{"formula": "TiNb3Be2B6 (20-21)", "sg": "P6/mmm", "xc": "r2SCAN meta-GGA", "work function [eV]": 4.55}
{"formula": "CoNi4Cu (031)", "sg": "Pmmm", "xc": "r2SCAN meta-GGA", "work function [eV]": 4.95}
{"formula": "ZrMnGe (210)", "sg": "Pnma", "xc": "r2SCAN meta-GGA", "work function [eV]": 4.31}
{"formula": "triiron silicide (111)", "sg": "Pm-3n", "xc": "r2SCAN meta-GGA", "work function [eV]": 4.27}